compound & symmetry & system & functional & remark & density of electronic states g(E) within roughly 0.2 eV on either side of the Fermi level [states/eV per atom] & electron spin polarization in an energy window around EF [%] & largest local magnetic moment (spin contribution) [μ_B] \\
\hline
MnFeNi2 & R3m & (11-20) surface, 4.9 Å film & PBEsol & doubtful & 1.317 & -30.96 & 3.130 \\